Simulation summary

The reaction H(surface) + 1/2 F2(g) → F(surface) + 1/2 H2(g) on H-capped Si(100)-(2×1) dimer surface, one H per dimer atom, after F substitution of 1.7 H per square nanometre (1.18 nm² slab cell) was studied in r2SCAN+rVV10 (remark: this method missed its lab check on metals), where its average reaction energy from zero to this coverage equals -3.83 eV.